{"compound": "CaBeF4", "space_group": "I41/amd", "method": "r²SCAN", "E_form [eV atom⁻¹]": -3.91}
{"compound": "GaAs, doped with 10^20.35 cm⁻³ Be, grown at 600 °C with anion share 0.5", "method": "VASP (PBEsol with hybrid band edges)", "remark": "in holes, at the solubility limit", "log10 of the maximum achievable doping in cm⁻³": 19.54}